DFT results

formula  space group  case  expt.  functional  remark  result
aluminum trichloride (AlCl3)  C2/m  -2.25% (001) biaxial strain  -  GGA-PBEsol  -  theoretical smallest direct gap 5.104 eV
SnSiO4  Cmmm  -1% uniaxial strain along [100]  -  HSE06@PBE  -  theoretical band gap 3.75 eV
SiC$_7$  P$\bar{4}$3m  -  -  GGA-PBEsol  -  theoretical band gap 2.52 eV
YAlO$_3$  I4/mcm  -  YAlO3 (perovskite, Pnma): formation enthalpy = -1813.4 kJ/mol (298 K)  r²SCAN  -  formation energy -3.60 eV/atom
AlPS$_4$  I222  +2.4% biaxial strain in the (001) plane  -  rev-vdW-DF2  -  lowest optical phonon at the zone centre (negative if imaginary) 75.28 cm⁻¹
MgCdSn$_2$O$_6$  R3  -1.5% biaxial strain in the (11-20) plane  -  GGA-PBE  -  lattice constant a 5.410 Å; lattice constant c 14.43 Å; density 6.323 g/cm³; mean distance to the nearest neighbour 2.081 Å; shortest distance from Mg to its first shell of neighbours 2.076 Å; longest distance from Mg to its first shell of neighbours 2.218 Å
ordered Ga$_{0.5}$Al$_{0.5}$Sb  P3m1  -3% biaxial strain in the (11-20) plane  -  GGA-PBE  -  lowest optical phonon at the zone centre (negative if imaginary) 34.23 cm⁻¹
PbO  Pmn21  -  -  MS2  -  hole mass (harmonic mean over directions) 2.592 m_e
RbBa$_4$Sb$_3$O  I4/mcm  on the lattice of KBa4Sb3O  -  HSEsol  -  theoretical band gap 1.53 eV
defect chalcopyrite HgGa$_2$Se$_4$  -  -0.75% uniaxial strain along [001]  -  MS2  -  hole mass (harmonic mean over directions) 0.271 m_e
defect pyrochlore CsW$_2$O$_6$  -  +3% biaxial strain in the (001) plane, other dimensions held  -  LDA  doubtful: the average over energy may be far from the value at the Fermi level itself, and can even change the other way  density of states within about 0.4 eV of the Fermi level 0.501 states/eV per atom
ordered Hf$_{0.5}$Zr$_{0.5}$Si  P2$_1$/c  -3% uniaxial strain along [001]  -  GGA-PBEsol  -  density of states within about 0.4 eV of the Fermi level 0.295 states/eV per atom; energy relative to the unstrained cell 11.35 meV/atom; uniaxial stress, positive in tension -7.215 GPa